crystal & method & remark & reaction energy E$_{rxn}$, non-interacting separate adsorbates [eV] \\
\hline
reaction Rh(CH2CHCHCH2)(Cp)* → Rh(Cp)* + CH2CHCHCH2* on Rh(100) & r2SCAN+rVV10//rev-vdW-DF2 & this method puts whole depositions too far uphill; an adsorbate's ring lies on the surface, and has nearly left its metal & -0.36 \\